First-principles data

Within r2SCAN+rVV10, a surface O atom (bonded to Ga, and to C of the adsorbate; 0.4 Å above the adsorbate-free surface's top heavy atom) beside intact adsorbed W(CO)6 on clean amorphous InGaZnO4 surface (coverage = 0.86/nm2) (remark: one small patch, and a learned potential made the glass; a bond of the surface opens) is found to have a bond length O-Ga of 1.88 Å and a bond length O-C (to the adsorbate) of 1.31 Å.